Computed values

| Formula | Method | Shortest Ru-Ru bond length at the adsorbate/surface interface [Å] | Nearest surface Ru distance from adsorbate C [Å] | C–H bond distance in the adsorbate [Å] | Longest ruthenium-carbon bond length in the adsorbate [Å] | Maximum C–C bond distance in the adsorbate [Å] |
|---|---|---|---|---|---|---|
| Ru(CH2CHCHCH2) adsorbed on Ru(0001) | rev-vdW-DF2 | 2.33 | 2.21 | 1.14 | 2.27 | 1.48 |